According to r²SCAN, a (110) slab of AsGa2Ge9Ta6 (C2, No. 5) has an E_surf of 1.57 J/m^2.

According to r2SCAN+rVV10, the (10-10) surface of InN (P63mc) has an E_surf of 1.97 J/m^2.